First-principles data

NbTi₃Si₂ (Fmm2, #42) was studied in vdW-DF-cx, where its DOS near E_F (about ±0.4 eV) equals 0.613 states/eV per atom.
Within r2SCAN, LaCaAsSe (R3m, #160) is found to have a calculated lowest direct bandgap of 1.502 eV.
Within r2SCAN, Ga₂Cu₂Te₃S (C2, #5) is found to have an absorption edge at α = 10 μm⁻¹ of 1.666 eV, a reflectance at 589 nm of 36.07 %, a n(589 nm) of 3.414, a k at 589 nm of 1.371, a n(193 nm) of 1.768 and a k at 193 nm of 2.184.
The (100) surface plane of SnPbO₃ (C2/m, #12) (12.6 Å slab) was studied in vdW-DF2 (remark: doubtful: it includes the strain energy of another functional's geometry), where its E_surf equals 0.4 J/m^2.
Within HSE06, the (100) surface of Ti2NbC2N (I4mm) (9.2 Å film) (remark: doubtful: it includes the strain energy of another functional's geometry) is found to have an E_surf of 3.3 J/m^2.
LaPdNi3B (P6/mmm) was studied in r2SCAN, where its lattice parameter along the a axis equals 5.165 angstrom and its lattice parameter c equals 7.153 angstrom.
Within OFR2, Ag₄LaMg₅ (P4/mmm, #123) is found to have a calculated E_gap of 0.0 eV.
The (11-20) surface of Ti2RhC (R-3m) (4.4 Å film) was studied in SevenNet-0 (machine-learned potential), where its E_surf equals 2.4 J/m^2.